Calculations on the WOCl4 adsorption complex on Si0.5Ge0.5(100)-(2x1) at an hydrogen coverage of one atom per dimer atom (coverage 0.82 per nm², intact) with r2SCAN+rVV10 (remark: the gap nearly closes, so it's sensitive to the cell and method; one random arrangement of the alloy) yield a shortest adsorbate–surface W–H distance of 2.18 Å, a largest Δd(W-Cl) on adsorption of 0.022 Å and a largest Δd(W-O) on adsorption of 0.004 Å.